First-principles data

Calculations on AlIn3Sb4 (P-43m) with PBE yield an energy of mixing from AlSb and InSb in the F-43m structure of 7.864 meV/atom.